When a Si atom (in C3H7Cl2Si; bonded to C and 2 Cl, and to Ru of the surface) of reacted Si(nPr)Cl3 (split into C3H7Cl2Si (on Ru) and Cl (on Ru)) on bare Ru(0001) slab (at a coverage of 0.99/nm²) is calculated with r²SCAN ΔSCF on r²SCAN+rVV10 geometries (remark: not checked against measurements; other products may be lower), the core-level Si 2p3/2 binding-energy shift (relative to Si bonded to C and 3 Cl in gaseous Si(nPr)Cl3, after adding the adsorbate-free surface's work function) is -3.08 eV, the initial-state part of the Si 2p3/2 shift (relative to Si bonded to C and 3 Cl in gaseous Si(nPr)Cl3, after adding the adsorbate-free surface's work function) is -0.37 eV and the final-state (screening) part of the Si 2p3/2 shift (relative to Si bonded to C and 3 Cl in gaseous Si(nPr)Cl3, after adding the adsorbate-free surface's work function) is -2.71 eV. When a Si atom (in C4H10NSi; bonded to N, and to 3 Ir of the surface) of reacted SiH3(NEt2) (split into C4H10NSi (on Ir) and 3 × H (on Ir)) on bare Ir(111) slab (at a coverage of 0.98/nm²) is calculated with r²SCAN ΔSCF on r²SCAN+rVV10 geometries (remark: not checked against measurements; other products may be lower), the core-level Si 2p3/2 binding-energy shift (relative to Si bonded to 3 H and N in gaseous SiH3(NEt2), after adding the adsorbate-free surface's work function) is -1.24 eV, the initial-state part of the Si 2p3/2 shift (relative to Si bonded to 3 H and N in gaseous SiH3(NEt2), after adding the adsorbate-free surface's work function) is 2.08 eV and the final-state (screening) part of the Si 2p3/2 shift (relative to Si bonded to 3 H and N in gaseous SiH3(NEt2), after adding the adsorbate-free surface's work function) is -3.32 eV. We ran PBEsol ΔSCF on r²SCAN+rVV10 geometries on a Si atom (in SiH3; bonded to 3 H, and to O of the surface) of reacted SiH4 (split into SiH3 (on O) and H (on Si)) on dehydrated a-SiO$_2$ (strained, exposed Si sites, 1.4 free OH nm⁻²) (at a coverage of 0.69/nm²) (remark: not checked against measurements; one small patch, and a learned potential made the glass; the surface is metastable, as it has a lower form; other products may be lower) and found that its Si 2p3/2 BE shift from Si with 4 bonded H neighbors in SiH$_4$ vapor is 0.51 eV. We ran r²SCAN ΔSCF on r²SCAN+rVV10 geometries on a Si atom (in ClHSi; bonded to H and Cl, and to N of the surface) of the adsorbed product of the step N-SiH2Cl* + H → N-SiHCl* + H2 (earlier: SiH2Cl2 binds at N-H and loses Cl as HCl) on (0001) surface of β-Si$_3$N$_4$ with NH$_2$ and NH coverages of 6.0 and 6.0 nm⁻² (at a coverage of 0.67/nm²) (remark: not checked against measurements; the product may have lower forms; less sure, as electrons probably drifted into a level that the hole pulls down) and found that its binding-energy shift ΔE$_B$ of the Si 2p3/2 level from that of Si bound to 2 H and 2 Cl in gaseous SiH$_2$Cl$_2$ is -3.39 eV and its Si 2p3/2 final-state shift with respect to Si bonded to 2 H and 2 Cl in the free SiH$_2$Cl$_2$ molecule is -1.68 eV. We ran HSE06 ΔSCF on r²SCAN+rVV10 geometries on a Si atom (bonded to 3 C and Cl) of intact adsorbed SiMe3Cl on am-HfO$_2$ with a surface OH concentration of 6.7 per nm² (at a coverage of 0.84/nm²) (remark: not checked against measurements; one small patch, and a learned potential made the glass) and found that its core-level shift (CLS) of Si 2p3/2 relative to the Si atom with 3 C and one Cl as nearest neighbors in the free Me3SiCl molecule is -0.68 eV. We ran r²SCAN ΔSCF on r²SCAN+rVV10 geometries on a Si atom (in Cl2HSi; bonded to H and 2 Cl, and to Si of the surface) of reacted SiHCl3 (split into Cl2HSi (on Si) and Cl (on Si)) on unpassivated silicon (100) in the p(2×2) tilted-dimer structure (at a coverage of 0.85/nm²) (remark: not checked against measurements; other products may be lower) and found that its Si 2p3/2 binding energy shift vs. gaseous SiHCl$_3$ (reference Si bonded to H and 3 Cl) is -2.78 eV, its initial-state part of the Si 2p3/2 shift (relative to Si bonded to H and 3 Cl in gaseous SiHCl3) is -0.61 eV and its final-state (screening) part of the Si 2p3/2 shift (relative to Si bonded to H and 3 Cl in gaseous SiHCl3) is -2.17 eV. When a Si atom (in C4H12NSi; bonded to 2 C and N, and to O of the surface) of reacted SiMe2(NMe2)2 (split into C4H12NSi (on Al and O) and C2H6N (on Al)) on bare, unpassivated (0001) surface of the α polymorph of Al$_2$O$_3$ (at a coverage of 0.73/nm²) is calculated with r²SCAN ΔSCF on r²SCAN+rVV10 geometries (remark: not checked against measurements; other products may be lower), the Si 2p3/2 core-level shift (CLS) referenced to Si with 2 N and 2 C bonded neighbours in an isolated SiMe2(NMe2)2 molecule is 0.74 eV, the initial-state part of the Si 2p3/2 shift (relative to Si bonded to 2 N and 2 C in gaseous SiMe2(NMe2)2) is 1.58 eV and the final-state (screening) part of the Si 2p3/2 shift (relative to Si bonded to 2 N and 2 C in gaseous SiMe2(NMe2)2) is -0.84 eV. When a Si atom (in C3H9Si; bonded to 3 C, and to O of the surface) of reacted SiMe3(OMe) (split into C3H9Si (on O) and CH3O (on Mo)) on Mo(110)-(2×1)-O (θ = 1/2, 3-fold hollow sites) (at a coverage of 0.89/nm²) is calculated with PBEsol ΔSCF on r²SCAN+rVV10 geometries (remark: not checked against measurements; other products may be lower), the core-level Si 2p3/2 binding-energy shift (relative to Si bonded to O and 3 C in gaseous SiMe3(OMe), after adding the adsorbate-free surface's work function) is -0.11 eV. When a Si atom (in SiH; bonded to H, and to 2 Ru of the surface; one of 2 alike) of reacted Si2H6 (split into 2 × SiH (on Ru) and 4 × H (on Ru)) on clean (110)-oriented RuAl surface (at a coverage of 1.00/nm²) is calculated with r²SCAN ΔSCF on r²SCAN+rVV10 geometries (remark: not checked against measurements; other products may be lower), the E$_B$(Si 2p3/2) + Φ(adsorbate-free surface) − E$_B$(Si 2p3/2, Si bonded to 3 H and Si in Si$_2$H$_6$ gas) is -2.72 eV, the Si 2p3/2 core-level shift in the initial-state approximation (referenced to Si bonded to 3 H and Si in gas-phase Si$_2$H$_6$, with the pre-adsorption work function added) is 0.79 eV and the final-state contribution ΔE$_{final}$ to the Si 2p3/2 BE shift from Si bonded to 3 H and Si in gaseous Si$_2$H$_6$ (vacuum-referenced by adding the adsorbate-free surface's work function) is -3.51 eV. We ran HSE06 ΔSCF on r²SCAN+rVV10 geometries on a Si atom (bonded to N and 3 C) of intact adsorbed SiMe3(NMe2) on surface-hydroxylated m-ZrO$_2$(-111) (4.5 OH_br/nm²) (at a coverage of 0.75/nm²) (remark: not checked against measurements; a bond of the surface opens) and found that its Si 2p3/2 BE shift relative to gas-phase TMSDMA (Si bonded to N and 3 C) is -0.22 eV. We ran PBEsol ΔSCF on r²SCAN+rVV10 geometries on a Si atom (bonded to N of the surface) of reacted SiCl4 (split into Si (on N) and 4 × Cl (on Ta)) on clean (100) facet of the cubic polymorph of TaN (distorted structure) (at a coverage of 0.65/nm²) (remark: not checked against measurements; the thin slab distorts; the surface is metastable, as it has a lower form; the slab is probably too thin, so it may be 0.4 eV off; other products may be lower) and found that its ΔBE(Si 2p3/2) vs. Si bonded to 4 Cl in gas-phase SiCl$_4$, after adding the work function Φ of the adsorbate-free surface is -5.24 eV. When a Si atom (bonded to 3 H and N, and to O of the surface) of intact adsorbed SiH3(NMe2) on am-InGaZnO$_4$ with a surface OH concentration of 6.9 per nm² (at a coverage of 0.86/nm²) is calculated with HSE06 ΔSCF on r²SCAN+rVV10 geometries (remark: not checked against measurements; one small patch, and a learned potential made the glass; the surface is metastable, as it has a lower form; partly dissociated, with a bond stretched by over 18%), the core-level Si 2p3/2 binding-energy shift (relative to Si bonded to 3 H and N in gaseous SiH3(NMe2)) is -0.83 eV.